Simulation summary

β-Ga2O3 (C2/m) with F on 1.67% of the O sites (9.5×10²⁰ cm⁻³), periodic array of neutral dopants, site beside 3 Ga (1 of them tetrahedral), at the undoped r2SCAN lattice, site symmetry m, no spin-orbit coupling
functional: TASK on r2SCAN geometries
remark: the same calculation in HSE06 missed its lab check; another form is close in energy, and other methods may prefer it
E_F − E_V: 4.947 eV
blue shift of the absorption edge: 0.899 eV
electron optical effective mass: 0.440 m₀
unscreened free-carrier plasma energy: 1.73 eV

dissociative attachment of a free electron to an isolated SrBr molecule producing Sr and Br⁻
functional: PBE0-D3(BJ)//ωB97X-D3(BJ)
remark: not checked against measurements
thermochemical onset at 0 K: 0.51 eV

the reaction C2H2* → CHC* + H* on Ir(211)
functional: r2SCAN+rVV10//rev-vdW-DF2
remark: not checked against measurements
ΔE of reaction with adsorbates at infinite separation: -0.43 eV

gaseous AlCl2(hfac), name: dichloro(hexafluoroacetylacetonato)aluminium
functional: binary-encounter-Bethe (BEB) theory on Hartree-Fock orbitals with an ωB97M-V threshold
remark: not checked against measurements
total ionization cross section at an incident electron energy of 12 eV: 0.100 Å²
total ionization cross section at an incident electron energy of 15 eV: 1.32 Å²
total ionization cross section at an incident electron energy of 20 eV: 4.42 Å²
total ionization cross section at an incident electron energy of 30 eV: 11.0 Å²
total ionization cross section at an incident electron energy of 50 eV: 18.3 Å²
total ionization cross section at an incident electron energy of 70 eV: 21.0 Å²

PCH3 adsorbate on Cu(111)
functional: rev-vdW-DF2
remark: this method missed its lab check
formation energy (gas-phase references: CH4, PH3, H2): -0.31 eV

LaF3(0001), reaction LaCl3* → La vacancy + LaCl3(g) at a top La atom (originally bonded to 9 F), 1.33 nm² cell
functional: ωB97M-V//r2SCAN+rVV10
remark: not checked against measurements
etch product desorption energy: 7.21 eV

*Al(CH3)2Cl + *TiBr4 → *Al(CH3)2BrCl + *TiBr3 on Al-terminated Al3Ti(110)
functional: harmonic transition-state theory on optB88-vdW//rev-vdW-DF2
remark: the same calculation in rev-vdW-DF2 missed its lab check on barriers; the program warned about an electronic state; only an estimate, as no saddle converged
log10 of the reverse rate constant in s⁻¹ at 300 °C, per site at unit coverages: 8.5

Ru self-diffusion along the coincidence interface of Ru(0001) with Si-terminated 3C-SiC(111), near-coincidence 4:3 cell, rotated through 30°, SiC layer under 1.4% and 1.4% in-plane strain
functional: GGA-PBEsol
remark: the same calculation in r2SCAN missed its lab check; an idealized interface
vacancy formation energy E_v^f (Ru): 2.09 eV
Ru self-interstitial formation energy: 3.22 eV

the gas-phase dissociative electron attachment e⁻ + P(NMe2) → P⁻ + NMe2
functional: ωB97M-V//ωB97X-D3(BJ)
remark: not checked against measurements
thermochemical onset at 0 K: 2.22 eV

a-InZnO (In:Zn = 1:1), O atom (bonded to 3 In and 1 Zn; 3.92 Å from the defect) at an O vacancy holding one H (charge -1; as H on metal; the missing O was bonded to 4 In; nearest metals In at 1.9 Å, In at 2.1 Å, In at 2.3 Å, In at 2.6 Å and Zn at 3.1 Å)
functional: LAK on r2SCAN geometries
remark: such values missed their lab check; a learned potential made the glass; it may ionize in a larger cell; metals trap two of the electrons, and in HSE06 such forms are almost never as stable as charge +1
¹⁷O NMR quadrupolar coupling parameter C_Q: -2.08 MHz

the gas-phase reaction SiH2(CH3)2 → C2H6 + SiH2
functional: PBE0-D3(BJ)
remark: not checked against measurements
reaction enthalpy at 298 K: 284.1 kJ mol⁻¹
ΔS_rxn (298 K, 1 bar): 138 J/(mol K)

gaseous BrCN, name: cyanogen bromide
functional: B2GP-PLYP-D3(BJ)//ωB97X-D3(BJ)
remark: not checked against measurements
AEA: 1.33 eV
anion vertical electron detachment energy (VEDE): 3.74 eV

N2H4(ads) → 2 NH2(ads) on Mo(110) with 10.7 preadsorbed F atoms per nm², cell cross-section 1.12 nm^2
functional: rev-vdW-DF2
remark: not checked against measurements; the layer has a lower arrangement that the search missed
ΔE of reaction with adsorbates at infinite separation: -2.04 eV

w-GaN with 18.8% Ge and 6.25% compensating vacancies on the cation sublattice, 0 GPa, Ga36Ge9N48 quasirandom supercell, single configuration
functional: r²SCAN
remark: the same calculation in HSE06 missed its lab check
theoretical band-gap energy (counting any defect levels): 1.55 eV

ZrGe2 (Cmcm), r2SCAN structure, axes c < a < b
functional: r2SCAN + spin-orbit coupling
average carrier speed at the Fermi level: 6.25 ×10⁵ m/s

F on O's site in amorphous InGaZnO4 (cooled at 3 K/ps), at an O site originally bonded to Ga at 1.90 Å, Zn at 1.92 Å, Zn at 2.01 Å, In at 2.30 Å
functional: r²SCAN
remark: a learned potential made the glass; not checked against measurements; one site in one model; a lower form of another sort isn't counted
transition level (-/+) below E_c: -1.28 eV